{"formula": "titanium tin selenide (TiSnSe4)", "sg": "C2/m", "xc": "r²SCAN+rVV10", "number of electrons in occupied 3d states per Ti atom": 2.6, "Ti 3d-band center vs. EF (occupied states) [eV]": -2.40, "number of electrons in occupied 5s states per Sn atom": 1.3, "Sn 5s-band center vs. EF (occupied states) [eV]": -7.80, "number of electrons in occupied 5p states per Sn atom": 2.1, "number of electrons in occupied 4p states per Se atom": 4.5}
{"formula": "Cr-Co-Al compound CrCo5Al4", "sg": "P4/mmm", "xc": "r2SCAN", "number of electrons in occupied 3d states per Cr atom": 5.1, "Cr 3d-band center vs. EF (occupied states) [eV]": -2.07, "number of electrons in occupied 3d states per Co atom": 8.0, "Co 3d-band center vs. EF (occupied states) [eV]": -2.00, "number of electrons in occupied 3p states per Al atom": 2.4, "Al 3p-band center vs. EF (occupied states) [eV]": -4.29}
{"formula": "double perovskite Sr2TmRuO6", "xc": "r2SCAN", "number of electrons in occupied 5d states per Tm atom": 1.3, "centre of gravity of the occupied Tm 5d states with respect to the top of the valence band [eV]": -3.14, "number of electrons in occupied 4d states per Ru atom": 5.5, "centre of gravity of the occupied Ru 4d states with respect to the top of the valence band [eV]": -4.22, "number of electrons in occupied 2p states per O atom": 5.0, "centre of gravity of the occupied O 2p states with respect to the top of the valence band [eV]": -2.57}
{"formula": "ordered CaIn0.75Ga0.25", "sg": "P4/mmm", "xc": "r2SCAN", "number of electrons in occupied 5s states per In atom": 1.6, "In 5s-band center vs. EF (occupied states) [eV]": -5.31, "number of electrons in occupied 5p states per In atom": 2.7, "In 5p-band center vs. EF (occupied states) [eV]": -1.59, "number of electrons in occupied 4s states per Ga atom": 1.6, "Ga 4s-band center vs. EF (occupied states) [eV]": -5.83}
{"formula": "lanthanum platinum arsenide (LaPtAs)", "sg": "I41md", "xc": "r2SCAN", "number of electrons in occupied 5d states per La atom": 2.0, "La 5d-band center vs. EF (occupied states) [eV]": -2.97, "number of electrons in occupied 4f states per La atom": 0.2, "La 4f-band center vs. EF (occupied states) [eV]": -2.14, "number of electrons in occupied 5d states per Pt atom": 9.0, "Pt 5d-band center vs. EF (occupied states) [eV]": -3.69}
{"formula": "Ag2ZnSeBr2", "sg": "Cmc21", "xc": "r²SCAN+rVV10", "number of electrons in occupied 4p states per Br atom": 5.6, "centre of gravity of the occupied Br 4p states with respect to the top of the valence band [eV]": -3.25}
{"formula": "iron cobalt boride (FeCoB)", "sg": "Pnma", "xc": "r2SCAN", "number of electrons in occupied 3d states per Fe atom": 6.6, "Fe 3d-band center vs. EF (occupied states) [eV]": -3.31, "number of electrons in occupied 3d states per Co atom": 7.8, "Co 3d-band center vs. EF (occupied states) [eV]": -2.60, "number of electrons in occupied 2p states per B atom": 2.8, "B 2p-band center vs. EF (occupied states) [eV]": -4.56}
{"formula": "maricite sodium manganese(II) phosphate", "xc": "r²SCAN+U", "number of electrons in occupied 3d states per Mn atom": 5.2, "centre of gravity of the occupied Mn 3d states with respect to the top of the valence band [eV]": -2.35, "number of electrons in occupied 3p states per P atom": 1.1, "centre of gravity of the occupied P 3p states with respect to the top of the valence band [eV]": -6.23, "number of electrons in occupied 2p states per O atom": 5.1, "centre of gravity of the occupied O 2p states with respect to the top of the valence band [eV]": -3.98}